First-principles data

According to N12-SX, CdCsFeH6Rb in No. 156 (at the lattice parameters of CsRbMgFeH6) has a theoretical smallest valence-to-conduction band gap at the same k-point of 3.774 eV. At the HSE level, Co2HfNiO6 in No. 146 (+1.6% equibiaxial strain in (0001)) shows a theoretical Eg of 2.80 eV.